ordered Ba0.5Ca0.5Al2Se2Te2 (space group C222) by B1WC (remark: doubtful: it includes the strain energy of another functional's geometry) → mixing enthalpy with respect to Cccm BaAl2Se2Te2 and Cccm CaAl2Se2Te2 0.540 meV atom⁻¹